Calculated properties

We ran r²SCAN+rVV10 on monoclinic CsK2TlI4 [P2/m] and found that its electrons per atom (filled shells, Tl 6p) is 0.9, its electrons per atom (filled shells, I 5p) is 5.6 and its band centre from the valence band top (filled shells, I 5p) is -0.85 eV. When TiVPt6 [P4/mmm] is calculated with r²SCAN, the site moments (Ti) is 0.07 μB and the site moments (V) is 1.76 μB.